First-principles data

crystal	symmetry	case	method	remark	result
Ba3O5Si	I4/mcm	Lu substitutional on Ba (8-fold site), substitution level 1/12	r2SCAN meta-GGA	-	net spin moment of the cell 1 μB; largest spin moment on one atom 0.113 μB
double perovskite AlNbO6Sr2	-	Be substitutional on Al, substitution level 1/4	DFT (PBEsol)	doubtful	net spin moment of the cell 0.144 μB; largest spin moment on one atom 0.012 μB
CsK4CuO2Se	P4/mmm	As substituting for O, 1 in 8	DFT (PBEsol)	-	net spin moment of the cell 1 μB; largest spin moment on one atom 0.186 μB
WIrCo2	Ama2	Mn substituting for Co (next to 6 Co, 2 Ir and 4 W), 1 in 16	r2SCAN meta-GGA	doubtful	net spin moment of the cell 16.02 μB
D022 VPd3	I4/mmm	Au substituting for Pd (site 1 of 2), 1 in 24	HSE12s	doubtful	net spin moment of the cell 17.79 μB
Ga2AlSb3	Pmm2	neutral Ga-on-Sb antisite (site 1 of 4), 24-atom cell	HSE06 hybrid DFT	doubtful	net spin moment of the cell 0.500 μB; largest spin moment on one atom 0.068 μB
O6V2Zn	Amm2	neutral O vacancy (1-fold site), periodic cell with 36 atoms	r2SCAN meta-GGA	-	net spin moment of the cell 1.999 μB
Mn4O8Sn	C2/m	P substitutional on O (site 2 of 3), substitution level 1/16	r2SCAN+rVV10	not the ground state	net spin moment of the cell 33 μB; largest spin moment on one atom 4.336 μB
Cl8Mn3Na2	R-3m	Se substitutional on Cl (3-fold site), substitution level 1/16	TASK	-	net spin moment of the cell 29 μB; largest spin moment on one atom 4.633 μB
KO3Ta	C2/m	Ti substitutional on Ta (5-fold site), Ti doping level: 25%	DFT (PBEsol)	-	net spin moment of the cell 1 μB; largest spin moment on one atom 0.212 μB
PbFCl-type CaClH	-	neutral Ca vacancy, periodic cell with 48 atoms	r2SCAN meta-GGA	-	net spin moment of the cell 2 μB; largest spin moment on one atom 0.247 μB
BaO6PbTi2	Amm2	In substitutional on Pb, substitution level 1/4	r2SCAN meta-GGA	-	net spin moment of the cell 1 μB; largest spin moment on one atom 0.248 μB
Al2O6W	P42/mnm	vanadium substitutional on W, substitution level 1/4	DFT (PBEsol)	doubtful	net spin moment of the cell 0.084 μB; largest spin moment on one atom 0.017 μB
Cd5S5SeZn	Cm	As substitutional on S (site 1 of 5), As doping level: 6.67%	r2SCAN meta-GGA	-	net spin moment of the cell 1 μB; largest spin moment on one atom 0.270 μB
AlInMgSe4	I-4	Ge substitutional on Al, substitution level 1/8	DFT (PBEsol)	doubtful: the moment doesn't fit the electron count, so bands are partly filled on this k-mesh	net spin moment of the cell 0.750 μB; largest spin moment on one atom 0.129 μB
B2MnO6Sr	R-3	neutral Mn-on-Sr antisite, periodic cell with 40 atoms	TPSS	-	net spin moment of the cell 17 μB; largest spin moment on one atom 4.535 μB
BeZn6S4Te3	Cm	Cu substituting for Zn (site 3 of 6), 1 in 12	HSE06 hybrid DFT	doubtful	net spin moment of the cell 0.000 μB; largest spin moment on one atom 0.000 μB
åkermanite (Ca2MgO7Si2)	-	Au substitutional on Mg, substitution level 1/4	r2SCAN meta-GGA	-	net spin moment of the cell 1 μB; largest spin moment on one atom 0.345 μB
Cd5S3Se3Zn	R3	Sb substitutional on Se (site 3 of 3), substitution level 1/12	DFT-LDA	doubtful: the moment doesn't fit the electron count, so bands are partly filled on this k-mesh	net spin moment of the cell 0.772 μB; largest spin moment on one atom 0.139 μB
Nb4Pt5Sn5	P1	Al substituting for Pt (7-fold site), 1 in 10	r2SCAN meta-GGA	-	net spin moment of the cell 1 μB; largest spin moment on one atom 0.442 μB
ordered AlP0.25As0.25Sb0.5	R3m	Ge substitutional on Al (next to 1 As and 3 P), substitution level 1/16	HSE06 hybrid DFT	doubtful	net spin moment of the cell 0.483 μB; largest spin moment on one atom 0.082 μB
CsGdTe3Zn	Cmcm	neutral interstitial Xe atom, periodic cell with 36 atoms	DFT (PBEsol)	-	net spin moment of the cell 42 μB; largest spin moment on one atom 6.935 μB
AlO3Sc perovskite	Pnma	Ag substitutional on Al, substitution level 1/8	DFT (PBEsol)	-	net spin moment of the cell 2 μB; largest spin moment on one atom 0.771 μB
wurtzite-derived GeMgN2	-	Ga substitutional on Ge, substitution level 1/8	DFT (PBEsol)	doubtful: the moment doesn't fit the electron count, so bands are partly filled on this k-mesh	net spin moment of the cell 0.563 μB; largest spin moment on one atom 0.083 μB